First-principles data

At the DFT (PBEsol) level, Y2Sc2AlInN6 (space group P2/m) (remark: doubtful: the cell and its end members may not have kept one structure) shows an energy of mixing from YScInN3 and YScAlN3 in the P2/m structure of 52.22 meV/atom.